- Zn$_2$ZrSi (P4/mmm, no. 123): HSE bulk modulus B 115 GPa